Within r²SCAN+rVV10, averaged at 300 K, LiInSiO4 [Pnma] is found to have an avg. m<sub>h</sub>* of 3.62 mₑ. Within r²SCAN, averaged at 300 K, InSnF<sub>3</sub> [P4/nmm] is found to have an avg. m<sub>h</sub>* of 2.06 mₑ. NaInSnO<sub>4</sub> [Pnma] was studied in r²SCAN+rVV10, averaged at 300 K, where its avg. m<sub>h</sub>* equals 2.99 mₑ. Within r²SCAN, averaged at 300 K, thorium tungstate [P-3m1] is found to have an avg. m<sub>h</sub>* of 5.20 mₑ.